cubic SmTl3(111) slab (Pm-3m), 5.5 Å film / r²SCAN+SOC (remark: doubtful: it includes the strain energy of another functional's geometry) / surface energy 0.60 J/m2
hexagonal TiCoSn(10-10) slab (P6_3/mmc), 11.4 Å film / LDA (remark: doubtful: it includes the strain energy of another functional's geometry) / surface energy 2.22 J/m2